Sn2Cd4Se3Te3 (Cm), on the lattice of Sn2Ge4Se3Te3 | DFT-PBEsol | mean distance to the closest neighbouring atom 2.837 angstrom | mean radius of the first coordination shell around the cadmium site 2.912 angstrom
Cu₂Co₂AsSb (P4mm, tetragonal), +1.5% axial strain along [110] at fixed cross-section | DFT-PBE | mean distance to the closest neighbouring atom 2.487 angstrom | distance from copper to the closest atom in its first coordination shell 2.538 angstrom | longest Cu bond length in the first coordination shell 2.781 angstrom
Cu₂ZrP₂ (P3̄m1, trigonal), +1.6% equibiaxial strain in (0001), other strain components zero | DFT-PBEsol | mean distance to the closest neighbouring atom 2.384 angstrom | distance from zirconium to the closest atom in its first coordination shell 2.697 angstrom | longest Zr bond length in the first coordination shell 2.697 angstrom
GeC₇ (P6̄m2, hexagonal), in the SiC₇ lattice | PBE+D3(BJ) | mean distance to the closest neighbouring atom 1.535 angstrom | avg. NN distance at the Ge site (3 neighbors) 1.535 angstrom
Ti₄Pt₃NiSi₈ (Pm, monoclinic), +2% axial strain along [001] at fixed cross-section | DFT-PBE | mean distance to the closest neighbouring atom 2.456 angstrom | distance from platinum to the closest atom in its first coordination shell 2.423 angstrom | longest Pt bond length in the first coordination shell 2.945 angstrom
w-BN, +3% axial strain along [112̄0] at fixed cross-section | DFT-PBEsol | mean distance to the closest neighbouring atom 1.563 angstrom | distance from boron to the closest atom in its first coordination shell 1.563 angstrom | longest B bond length in the first coordination shell 1.588 angstrom
Sn2SSe3 (P3m1), -2.25% biaxial strain in the (0001) plane, other dimensions held | PBE+D3(BJ) | mean distance to the closest neighbouring atom 2.661 angstrom | distance from sulfur to the closest atom in its first coordination shell 2.599 angstrom | longest S bond length in the first coordination shell 2.599 angstrom
GeSi₂O₆ (C222, orthorhombic), +3% equibiaxial strain in (010), other strain components zero | DFT-PBEsol | mean distance to the closest neighbouring atom 1.653 angstrom | distance from silicon to the closest atom in its first coordination shell 1.639 angstrom | longest Si bond length in the first coordination shell 1.644 angstrom
LaPd2Sb2 (P4/nmm), +2.25% shear strain between [110] and [001] | DFT-PBE (remark: doubtful: the cells may differ in a second way, such as a distortion that only some of them made, so their differences needn't come from the stated change) | mean distance to the closest neighbouring atom 2.799 angstrom | distance from palladium to the closest atom in its first coordination shell 2.617 angstrom | longest Pd bond length in the first coordination shell 2.714 angstrom
TiSn₂S₆, 2D sheet, isotropic in-plane strain of +1.5% | DFT-PBE | mean distance to the closest neighbouring atom 2.529 angstrom | vertical height h between the lowest and highest atoms 2.937 angstrom | distance from titanium to the closest atom in its first coordination shell 2.480 angstrom | longest Ti bond length in the first coordination shell 2.503 angstrom
Sr₆N₂BiAs (Fm3̄m, cubic), in the Sr₆N₂BiSb lattice | DFT-PBE | mean distance to the closest neighbouring atom 2.835 angstrom | avg. NN distance at the As site (12 neighbors) 3.703 angstrom
TiW3 (C2/m), +2% uniaxial strain along [010], other dimensions held | DFT-r2SCAN | mean distance to the closest neighbouring atom 2.721 angstrom | distance from tungsten to the closest atom in its first coordination shell 2.694 angstrom | longest W bond length in the first coordination shell 3.197 angstrom
Mn2AuZn (P4/mmm), -2.25% uniaxial strain along [001], other dimensions held | DFT-PBE | mean distance to the closest neighbouring atom 2.672 angstrom | distance from manganese to the closest atom in its first coordination shell 2.654 angstrom | longest Mn bond length in the first coordination shell 3.230 angstrom
RuCo₂Cu (C2/m, monoclinic), +3.6% axial strain along [010] at fixed cross-section | DFT-PBEsol (remark: not the ground state) | mean distance to the closest neighbouring atom 2.513 angstrom | distance from ruthenium to the closest atom in its first coordination shell 2.516 angstrom | longest Ru bond length in the first coordination shell 2.620 angstrom
HP3-SiS₂, +1.5% equibiaxial strain in (001), other strain components zero | DFT (LDA) | mean distance to the closest neighbouring atom 2.136 angstrom | distance from sulfur to the closest atom in its first coordination shell 2.136 angstrom | longest S bond length in the first coordination shell 2.136 angstrom
Ge₂BiSbTe₅ (R3m, rhombohedral), -1.5% equibiaxial strain in (0001), other strain components zero | rev-vdW-DF2 | mean distance to the closest neighbouring atom 2.955 angstrom | distance from germanium to the closest atom in its first coordination shell 2.818 angstrom | longest Ge bond length in the first coordination shell 2.827 angstrom
SnSSe, sheet, +1.5% uniaxial strain in its plane, at right angles to a shortest lattice vector | DFT-PBE | mean distance to the closest neighbouring atom 2.651 angstrom | vertical height h between the lowest and highest atoms 3.057 angstrom | distance from sulfur to the closest atom in its first coordination shell 2.620 angstrom | longest S bond length in the first coordination shell 2.650 angstrom | in-plane lateral strain -0.348 %
24R-SiC (R3m), +2.4% uniaxial strain along [1-100], other dimensions held | DFT-PBE | mean distance to the closest neighbouring atom 1.904 angstrom | distance from silicon to the closest atom in its first coordination shell 1.902 angstrom | longest Si bond length in the first coordination shell 1.927 angstrom
ordered Ga₀.₇₅Al₀.₂₅As (Pmm2, orthorhombic), in the Ga₃AlP₄ lattice | DFT-PBEsol | mean distance to the closest neighbouring atom 2.357 angstrom | avg. NN distance at the As site (4 neighbors) 2.358 angstrom
W₃Mo₄ (R3m, rhombohedral), +1.5% axial strain along [0001] at fixed cross-section | DFT-PBEsol | mean distance to the closest neighbouring atom 2.724 angstrom | distance from tungsten to the closest atom in its first coordination shell 2.723 angstrom | longest W bond length in the first coordination shell 2.764 angstrom
TiNbCu₃ (I4mm, tetragonal), sheared by +2.25% between the [110] and [001] axes | DFT-PBEsol | mean distance to the closest neighbouring atom 2.530 angstrom | distance from copper to the closest atom in its first coordination shell 2.471 angstrom | longest Cu bond length in the first coordination shell 3.233 angstrom
Ba2TiSnO6 (P4/mmm), +1.5% biaxial strain in the (001) plane, other dimensions held | DFT-PBE | mean distance to the closest neighbouring atom 2.217 angstrom | distance from tin to the closest atom in its first coordination shell 2.063 angstrom | longest Sn bond length in the first coordination shell 2.141 angstrom
ScGa2AlO6 (R3), on the lattice of ScIn2AlO6 | DFT-PBE | mean distance to the closest neighbouring atom 1.961 angstrom | avg. NN distance at the Ga site (6 neighbors) 2.116 angstrom
MoSeS, 2D sheet | DFT-PBE | mean distance to the closest neighbouring atom 2.453 angstrom | vertical height h between the lowest and highest atoms 3.443 angstrom | lattice parameter a 5.623 angstrom | avg. NN distance at the Mo site (6 neighbors) 2.477 angstrom
HfTiZr₂O₈ (P4̄2m, tetragonal), -3% axial strain along [001] at fixed cross-section | DFT-PBEsol | mean distance to the closest neighbouring atom 1.962 angstrom | distance from hafnium to the closest atom in its first coordination shell 2.026 angstrom | longest Hf bond length in the first coordination shell 2.328 angstrom
ordered W₀.₅Mo₀.₅S₂, 2D sheet, in the WMoSe₄ lattice | DFT-PBEsol | mean distance to the closest neighbouring atom 2.420 angstrom | vertical height h between the lowest and highest atoms 3.044 angstrom | avg. NN distance at the S site (3 neighbors) 2.424 angstrom
TiCr₃Al₂C₂ (P3m1, trigonal), sheared by +3.38% between the [11̄00] and [112̄0] axes | DFT-PBEsol | mean distance to the closest neighbouring atom 2.124 angstrom | distance from aluminum to the closest atom in its first coordination shell 2.633 angstrom | longest Al bond length in the first coordination shell 2.908 angstrom
β-Si3N4 (P63/m), +2.25% biaxial strain in the (11-20) plane, other dimensions held | DFT-PBEsol | mean distance to the closest neighbouring atom 1.758 angstrom | distance from silicon to the closest atom in its first coordination shell 1.753 angstrom | longest Si bond length in the first coordination shell 1.775 angstrom
ordered In₀.₄Ga₀.₆Sb (R3m, rhombohedral), +2% equibiaxial strain in (0001), other strain components zero | DFT-PBE | mean distance to the closest neighbouring atom 2.756 angstrom | distance from gallium to the closest atom in its first coordination shell 2.710 angstrom | longest Ga bond length in the first coordination shell 2.789 angstrom
HfIn₃N₄ (Pm3̄m, cubic), in the HfSc₃N₄ lattice | DFT-PBEsol | mean distance to the closest neighbouring atom 2.234 angstrom | avg. NN distance at the In site (6 neighbors) 2.234 angstrom
MnFe₂Pt₉ (P4/mmm, tetragonal), in the MnFe₂Ni₉ lattice | DFT-PBE | mean distance to the closest neighbouring atom 2.508 angstrom | avg. NN distance at the Pt site (12 neighbors) 2.511 angstrom
rhombohedral Sb (R-3m), -3% biaxial strain in the (10-10) plane, other dimensions held | DFT-PBE | mean distance to the closest neighbouring atom 2.923 angstrom | distance from antimony to the closest atom in its first coordination shell 2.923 angstrom | longest Sb bond length in the first coordination shell 2.950 angstrom